formula & space group & system & method & volume [Å3/atom] \\
\hline
SnBaSeTe & Pmm2 & - & OFR2 & 36.0 \\
Zn$_4$CaO$_5$ & I4/mmm & - & rigid-ion Morse (force field) & 10.3 \\
Al$_3$In$_2$P$_4$Sb & R3m & (11$\bar{2}$0) plane strained biaxially by -1% & DFT-LDA & 23.4 \\
Cu$_3$Ni$_3$Ru$_3$Nb$_2$Ta & P$\bar{1}$ & - & r²SCAN & 13.2 \\
CaOCl & C2/m & - & optB88-vdW & 19.8 \\
CuY$_2$Ge & Amm2 & - & PET-OMAD-S (machine-learned potential) & 21.8 \\
Ga$_4$B$_2$As$_3$Sb$_3$ & P3m1 & (0001) plane strained biaxially by +1.5% & HSE & 23.2 \\
GaScTe$_3$ & Cmc2$_1$ & - & r2SCAN+D3(BJ) & 31.1 \\